Calculated properties

| Formula | Space group | Case | Method | Result |
|---|---|---|---|---|
| As1 Li2 Pt2 | C2/c | - | r2SCAN meta-GGA | room-temperature resistivity 27.4 uOhm cm |
| Al1 As2 Ga1 Si2(11-20) slab | P6_3mc | - | r2SCAN+rVV10 | surface energy 1.12 J/m^2 |
| B2 Lu1 O6 V1 | R-3 | - | r2SCAN+U | G-modulus 78 GPa; Young's modulus of elasticity 204 GPa |
| TlAg2Ga3Al4S12 | P21 | temperature: 300 | Boltzmann equation in r2SCAN | average frequency-normalised phonon broadening at 300 K at the r2SCAN level 2.8 %; off-diagonal share of κ_lat at 300 K with the r2SCAN meta-GGA 38 % |
| La2Ti4O11 | P321 | - | r2SCAN meta-GGA | E_f -3.43 eV/atom |
| O3 Tl1 Y1 | P-3c1 | - | r2SCAN, of the electrons alone, at long wavelengths | n_max − n_min 0.113; RI 2.212 |
| LiNiPO4 | Pnma | (101) surface | r2SCAN+U | surface energy 0.88 J/m^2 |
| B2 Bi1 S1 Zr4 | P-6m2 | spin-orbit: if heavy | Ziman's formula (on r2SCAN's electron-phonon coupling, with PBEsol's spin-orbit correction) | temperature coefficient of the phonon-limited resistivity at 300 K (r2SCAN, with any spin-orbit correction) 0.397 % per K |
| Mg4 N4 Zr1 | P-1 | - | r2SCAN meta-GGA | lattice thermal conductivity along the most conductive direction at 300 K (BTE, r2SCAN) 8.08 W/mK |
| Ga2 In1 Pt3 | P6/mmm | spin-orbit: if heavy | the Boltzmann equation for a metal (on r2SCAN's electron-phonon coupling, with PBEsol's spin-orbit correction) | r2SCAN electron-phonon resistivity at 300 K, SOC-corrected where applicable 15.54 uOhm cm; phonon-limited resistivity at 300 K along the most conductive direction (r2SCAN, with any spin-orbit correction) 6.27 uOhm cm; r2SCAN electrical resistivity anisotropy ratio (max/min, including any SOC correction) 9.52; electron mean free path λ at 300 K (r2SCAN, with any SOC correction) 8.8 nm; Drude relaxation time at 300 K (r2SCAN, with any spin-orbit correction) 9.4 fs; electrical resistivity of a square nanowire 8 nm wide at 300 K (r2SCAN, with any SOC correction) 9.7 uOhm cm |
| type-I clathrate Ba4Pd3Si20 | - | - | r2SCAN meta-GGA | average volume per atom 20.7 Å3/atom |
| K3 Mg2 Na1 O8 Si2 | Pca2_1 | temperature: 300 | Boltzmann equation in PET-MAD, on a structure that the potential relaxed and DFT didn't | ratio of coherences' conductivity κ_C to total lattice thermal conductivity at 300 K (Boltzmann equation, machine-learned force field) 75.00 %; relative contribution of four-phonon processes to the scattering of heat-carrying modes at 300 K, from the Boltzmann transport equation with a machine-learned potential 19.0 %; thermal-conductivity-weighted median phonon mean free path at 300 K from the BTE with a machine-learning interatomic potential 1.0 nm; lattice contribution to the a-axis thermal conductivity at 300 K (MLFF + BTE) 0.93 W/mK; phononic thermal conductivity κ_ph parallel to the crystallographic b axis at 300 K from the BTE with a machine learning potential (MLP) 0.92 W/mK; c-axis phonon thermal conductivity κ_ph at T = 300 K (Boltzmann transport equation, MLFF) 1.14 W/mK |